Calculated properties

- gaseous Cr(CO)5(N2), name: pentacarbonyl(dinitrogen)chromium: binary-encounter-Bethe (BEB) theory on G0W0 levels//ωB97X-D3(BJ) (remark: not checked against measurements) total electron-impact ionization cross section at 50 eV 19.1 Å², total electron-impact ionization cross section at 70 eV 21.4 Å², total electron-impact ionization cross section at 100 eV 22.0 Å², total electron-impact ionization cross section at 200 eV 19.0 Å², total electron-impact ionization cross section at 500 eV 12.0 Å², total electron-impact ionization cross section at 1000 eV 7.49 Å²
- gaseous GaH(NMe3), name: hydrido(trimethylamine)gallium: binary-encounter-Bethe (BEB) theory on G0W0 levels//ωB97X-D3(BJ) (remark: not checked against measurements) total electron-impact ionization cross section at 50 eV 15.2 Å², total electron-impact ionization cross section at 70 eV 15.9 Å², total electron-impact ionization cross section at 100 eV 15.3 Å², total electron-impact ionization cross section at 200 eV 12.1 Å², total electron-impact ionization cross section at 500 eV 7.29 Å², total electron-impact ionization cross section at 1000 eV 4.51 Å²